DFT results

Task: estimate the optB86b-vdW on r2SCAN geometries result for the point defect Cd_i in IrSi [Pnma, No. 62] (remark: not checked against measurements; it pushes an atom of Ir off its site).
Answer: dissolution energy of Cd, referenced to bulk Cd 3.22 eV